vdW-DF-C09 gives Ba4Ca4Zn3Cd (Cm) (remark: doubtful: it includes the strain energy of another functional's geometry) an energy of mixing from BaCaZn and BaCaCd in the Cmcm structure of 3.387 meV/atom.